harmonic transition-state theory on r2SCAN+rVV10//rev-vdW-DF2 gives the reaction NbF5* → NbF4* + F* on Si-terminated NbSi2(10-12) precovered with 13.7 F per nm² (1.53 nm² cell) (remark: the same calculation in rev-vdW-DF2 missed its lab check on clean surfaces' barriers; the surface itself rearranges; an adsorbed state may be short-lived; it may split as it lands; the layer rearranges into a higher form than its reference, and a lower one may exist; may include a further rebuilding of the surface; no saddle, and the path may rise further; may be too fast, as any rise to the separated fragments isn't counted) a log10(kf/s⁻¹) at 200 °C of -14.2, a log10(kf/s⁻¹) at 300 °C of -10.0 and a log10(kf/s⁻¹) at 400 °C of -7.1.
HSE06 on r2SCAN geometries gives a Ga atom (bonded to 4 O; 3.34 Å from the defect) at interstitial H (charge -1; as a hydroxyl; nearest metals In at 2.6 Å, Ga at 2.6 Å, In at 2.7 Å, Ga at 2.8 Å and In at 2.8 Å) in amorphous In-Ga-Zn oxide (In:Ga:Zn = 2:3:1) (remark: such values missed their lab check; a learned potential made the glass; metals trap two of the electrons, and in HSE06 such forms are almost never as stable as charge +1; includes a lasting rearrangement of the glass; the sign means little, as η is near 1) a C_Q(⁷¹Ga) of -12.2 MHz.